Computed values

HSE06 hybrid DFT run on LuCuO₂ [P6₃/mmc] finished: calculated E_g^dir = 4.158 eV
optB88-vdW run on Pt₃Te₂Se₄ [Cm] finished: volume = 23.4 Å^3/atom
HSE06 hybrid DFT run on Hg5Cu [P4/mmm] finished: volume = 22.4 Å^3/atom
GW (G₀W₀@LDA) run on rock-salt BaSe finished: calculated E_g^dir = 3.057 eV; vs lab value: smallest direct gap = 3.66 eV (NaCl structure, 2 K, at X)
HSE06 hybrid DFT run on V₂PdSi₂ [Immm] finished: electronic DOS in a window of about ±0.2 eV centered on the Fermi energy = 0.321 states/eV per atom
GGA-PBEsol run on MgBeGe2P4 [I-4], -2.4% biaxial strain in the (001) plane (remark: without LO-TO splitting) finished: top zone-centre optical mode = 566 cm^-1
GGA-PBEsol run on Cs₂CaCl₄ [I4/mmm] (remark: without LO-TO splitting) finished: top zone-centre optical mode = 283 cm^-1
HSE06 hybrid DFT run on Ca₅NbO₆ [C2/m], [100] axis strained by +2.4%, remaining dimensions unchanged (remark: doubtful: the cells may be in different spin or electronic states, so their differences needn't come from the stated change) finished: electronic DOS in a window of about ±0.4 eV centered on the Fermi energy = 0.276 states/eV per atom, energy difference ΔE with respect to the unstrained lattice = 21.84 meV per atom, uniaxial stress (tension positive) = 4.133 GPa
LAK run on Al6P4AsSb [P3m1] (remark: doubtful: it includes the strain energy of another functional's geometry) finished: formation energy per atom = -0.58 eV atom⁻¹
DFT-LDA run on InSc₃Ag₂ [P4/mmm] finished: volume = 19.4 Å^3/atom
PET-OMAD-S (machine-learned potential) run on Si₃CSn₂ [Imm2], +1.5% biaxial strain parallel to (100), zero out-of-plane strain finished: lowest optical phonon frequency at Γ (imaginary shown as negative) = 58.37 cm^-1
PET-OMat-S (machine-learned potential) run on MgPdO₃ [R3̄] finished: lowest optical phonon frequency at Γ (imaginary shown as negative) = 221.4 cm^-1, directionally averaged lattice thermal conductivity κ_L at 300 K = 18.23 W m-1 K-1, κ_ph(300 K) perpendicular to the c axis = 20.66 W m-1 K-1, lattice thermal conductivity parallel to c (300 K) = 13.36 W m-1 K-1, directionally averaged lattice thermal conductivity at 300 K without isotope scattering = 18.70 W m-1 K-1